DFT results

| Compound | Space group | Method | Result |
|---|---|---|---|
| KNaCeF6 | P-3 | HSE06 hybrid DFT | calculated minimum vertical gap between the valence and conduction bands 4.61 eV; bandgap calculated with spin–orbit coupling (SOC) 4.46 eV; calculated Eg^dir (with SOC) 4.46 eV |
| rhombohedral NaUO₃ | R3c, rhombohedral | HSE06 hybrid DFT | calculated minimum vertical gap between the valence and conduction bands 3.81 eV |
| CaAc2B10O19 | C2 | r2SCAN meta-GGA | calculated minimum vertical gap between the valence and conduction bands 6.39 eV; bandgap calculated with spin–orbit coupling (SOC) 6.39 eV |
| monoclinic SrAgBr₂Cl | P2₁/m, monoclinic | HSE06 hybrid DFT | calculated minimum vertical gap between the valence and conduction bands 3.55 eV; bandgap calculated with spin–orbit coupling (SOC) 3.53 eV |